First-principles data

Zn2STe (space group R3m), (11-20) surface, 4.0 Å film by WC → IP 5.82 eV
Sc2IrCu (space group Fm-3m), neutral Sc-on-Ir antisite, 32-atom cell by GGA-PBEsol → DOS within ~0.4 eV of E_F 0.647 states/eV per atom
SrMgPtGa2 (space group C2), Ca substituting for Sr (Ca_{Sr}), substitution level 1/5 by HSE → DOS within ~0.4 eV of E_F 0.424 states/eV per atom
NaCl-type scandium monosulfide, O substituting for S (O_{S}), substitution level 1/16 by GGA-PBEsol → DOS within ~0.4 eV of E_F 0.529 states/eV per atom